formula, symmetry, case, theory, result
monoclinic ordered CaAuGa1.5Al0.5, "Cm, no. 8", +2.4% axial strain in the [100] direction, r²SCAN, distance from aluminum to the furthest atom in its first coordination sphere 2.889 Å; ⟨ε⊥⟩ -0.422 %
Mg12Ag2AlGa, Cmmm, -0.5% biaxial strain in the (001) plane, PBEsol, distance from aluminum to the furthest atom in its first coordination sphere 3.223 Å; out-of-plane strain normal to (001) 0.618 %